DFT results

1. La$_2$O(O$_2$)$_2$ (C2/c): r2SCAN calculated VBM–CBM gap 3.87 eV
2. BaAl$_2$HfO$_6$ (P-1): HSE06 calculated VBM–CBM gap 6.53 eV
3. Bi5SbO8(NO3)4 (P2): HSE06 calculated VBM–CBM gap 3.22 eV
4. MgNi$_7$Ge$_4$O$_{16}$ (R-3m): HSE06 calculated VBM–CBM gap 4.04 eV
5. Tm2O2Te (I4/mmm): r2SCAN (remark: 4f levels left out) calculated VBM–CBM gap 1.18 eV
6. HfNTe (P4/nmm): revTPSS calculated VBM–CBM gap 0.00 eV
7. Lu$_2$Cr$_3$O$_{12}$ (Pbcn): r2SCAN calculated VBM–CBM gap 2.80 eV
8. BiGaO$_3$ (Pcca): DD-r2SCANH with spin-orbit coupling calculated VBM–CBM gap 3.61 eV
9. CaO$_3$ (Aea2): HSE06 calculated VBM–CBM gap 4.68 eV
10. Ca4Ti3O10 (Pbca): r2SCAN calculated VBM–CBM gap 2.87 eV
11. Mo$_2$Sb$_2$O$_{11}$ (R32): r2SCAN+rVV10 calculated VBM–CBM gap 3.54 eV
12. Nd$_2$O$_2$(CO$_3$) (Cmcm): HSE06 (remark: 4f levels left out) calculated VBM–CBM gap 5.54 eV
13. AgAu$_3$Sc$_4$O$_8$ (Pmma): HSE06 calculated VBM–CBM gap 3.11 eV
14. Rh$_3$Pt$_2$Ge (P3m1): r2SCAN+rVV10 calculated VBM–CBM gap 0.00 eV
15. Al$_5$O$_6$(AsO$_4$) (P2/m): HSE06 calculated VBM–CBM gap 5.33 eV
16. CuAlSe2 (Pmc21): DD-r2SCANH with spin-orbit coupling calculated VBM–CBM gap 2.33 eV [expt.: CuAlSe2 (chalcopyrite, I-42d): band gap = 2.7 eV (298 K)]
17. TlYSe$_2$ (P6$_3$/mmc): QSGW calculated VBM–CBM gap 2.47 eV
18. NaLaTi$_2$O$_6$ (C2/m): r2SCAN calculated VBM–CBM gap 2.63 eV
19. Ba$_4$Te$_3$ (Pm-3m): r2SCAN+rVV10 calculated VBM–CBM gap 0.00 eV
20. Lu$_5$Pd$_2$Cu (I4/mcm): r2SCAN calculated VBM–CBM gap 0.00 eV
21. CoPdPt$_2$ (P4/mmm): r2SCAN calculated VBM–CBM gap 0.00 eV
22. Li5AlHF7 (P213): r2SCAN calculated VBM–CBM gap 6.88 eV
23. Ta$_3$Co$_3$GaSiAs (C222$_1$): r2SCAN calculated VBM–CBM gap 1.12 eV
24. Sr$_3$AlN$_3$ (P2$_1$/c): r2SCAN+rVV10 calculated VBM–CBM gap 1.90 eV